{"formula": "Ru-Ir-Sn compound RuIr3Sn8", "sg": "#221", "case": "(111)-oriented surface", "xc": "the study of adsorption in HSE06 (starting from r²SCAN's structures)", "adsorption energy of C by HSE06 [eV]": 3.81, "adsorption energy of CH3 by HSE06 [eV]": 0.94, "adsorption energy of C less that of CH3 by HSE06 [eV]": 2.87}
{"formula": "scandium molybdenum indium carbide ScMo2In2C2", "sg": "#194", "case": "(0001)-oriented surface", "xc": "the study of adsorption in HSE06 (starting from r²SCAN's structures)", "adsorption energy of C by HSE06 [eV]": 3.99, "adsorption energy of O by HSE06 [eV]": 0.23, "adsorption energy of C less that of O by HSE06 [eV]": 3.76}
{"formula": "chromium niobium sulfide Cr3Nb9S16", "sg": "#164", "case": "(0001)-oriented surface", "xc": "the study of adsorption in HSE06 (starting from r²SCAN's structures)", "adsorption energy of C by HSE06 [eV]": 3.98}
{"formula": "nickel indium tantalum telluride Ni12In6TaTe12", "sg": "#11", "case": "(010)-oriented surface", "xc": "the study of adsorption in HSE06 (starting from r²SCAN+rVV10's structures)", "adsorption energy of C by HSE06 [eV]": 3.74}